Calculated properties

According to hybrid DFT (HSE06), the Br2Cl4Rb2Ti (101) surface (space group I4/mmm) (11.7 Å film) has an IP of 7.23 eV.
At the LAK level, the Al3In2P4Sb (11-20) surface (space group R3m) (8.2 Å film) (remark: doubtful: it includes the strain energy of another functional's geometry) shows a surface formation energy of 0.71 J m-2.
At the DFT (PBEsol) level, a neutral Ti vacancy (15-fold site) in Ti3Fe (space group Cmcm) (24-atom cell, Fe-rich) shows a formation energy of 2.55 eV.
According to DFT (r2SCAN), neutral antisite Hg on the S sublattice (Hg_S) in defect chalcopyrite Al2HgS4 (35-atom cell, from the pure elements) has a formation energy of 3.96 eV.